Simulation summary

[DFT (r2SCAN)] ZnBa3P2S [P4/mmm]: computed VBM–CBM gap = 0.6 eV
[vdW-DF-cx] monoclinic zirconium molybdate [C2/c], -3% biaxial strain in the (010) plane: E_strain = 12.52 meV atom⁻¹, mean in-plane stress σ∥ (positive = tensile) = -4.844 GPa
[DFT (PBE)] Sc2GaAl2As5 [Imm2] (remark: doubtful: it includes the strain energy of another functional's geometry): ΔEf = -0.6 eV atom⁻¹
[PET-OMAD-S+D3(BJ) (machine-learned potential)] AlIn2As3 [P3m1]: mean atomic volume = 26 Å3/atom